Formula  Space group  Functional  Remark  Net magnetic moment [μB/atom]
PbCu2SiS4  I-42m  DFT-r2SCAN  -  0.00
Th2TlC2Te2  P2_1/c, #14  r2SCAN+rVV10  -  0.00
chalcopyrite copper gallium diselenide  -  HSE06+D3  -  0.00
intermetallic PdSn3  Cmce, #64  r2SCAN+rVV10  -  0.00
Cu2ZrS3  C2/c  DFT-r2SCAN  -  0.00
ScZrNi2Pb2  P-4m2  DFT-r2SCAN  -  0.00
Pd4As3Te2  R3m, #160  DFT-r2SCAN  -  0.00
intermetallic BaLaPt  Cmcm, #63  DFT-PBE  -  0.00
TlPb2BrCl6  C2/m, #12  r2SCAN+rVV10  -  0.00
lanthanum diiodide  C2/m, #12  r2SCAN+rVV10  -  0.00
strontium mercury iodide (SrHgI)  R-3m, #166  DFT-r2SCAN  -  0.00
gadolinium osmium iodide (Gd2Os2I)  P-6m2, #187  DFT-r2SCAN  the magnetic order is undecided  3.02
intermetallic Mg3PdPt4  Pbam, #55  DFT-r2SCAN  -  0.00
Cs2PbB6O12  R-3c, #167  r2SCAN+rVV10  -  0.00
praseodymium aluminum silicide (PrAlSi)  I4_1md, #109  DFT-r2SCAN  4f moments left out  0.00
lithium aluminum telluride (Li3AlTe3)  C222_1, #20  r2SCAN+rVV10  -  0.00
Th2RuPtPb  Pmc21  DFT-r2SCAN  -  0.00
Th2O2Te  I4/mmm, #139  DFT-r2SCAN  -  0.06
intermetallic LiScBi  P4/nmm, #129  r2SCAN+rVV10  the magnetic order is undecided  0.31
intermetallic AcPt2Ga3  Cmcm, #63  DFT-r2SCAN  -  0.00
YbThIr  Cmcm  r2SCAN+rVV10  -  0.00
sodium lithium barium hydride (NaLi2BaH5)  P4/mmm, #123  DFT-r2SCAN  -  0.00
SmNiGe  I41md  DFT-r2SCAN  4f moments left out  0.00
intermetallic Pt3Be2Pb  P6/mmm, #191  DFT-PBE  -  0.00
Ta3N4H  R-3m, #166  r2SCAN+rVV10  -  0.00
CASN  Cc, #9  DFT-r2SCAN  -  0.00
intermetallic NbCo2Ni  P4/mmm, #123  DFT-r2SCAN  -  0.22
calcium ruthenium silicide (CaRu2Si2)  I4/mmm, #139  DFT-r2SCAN  -  0.00
zinc tantalum fluoride (ZnTaF7)  Imma, #74  DFT-r2SCAN  -  0.00
intermetallic MgPd3  P6_3/mmc, #194  DFT-r2SCAN  the magnetic order is undecided  0.06
sodium lutetium scandium oxide (Na4Lu3ScO8)  C2, #5  DFT-r2SCAN  -  0.00
lithium magnesium technetium oxide (Li3MgTcO6)  C2, #5  r2SCAN+rVV10  -  0.00